DFT results

Rh$_{3}$Cu$_{4}$ [I4/mmm, #139] / DFT (r2SCAN) / density of states at the Fermi energy: 0.82 per eV per atom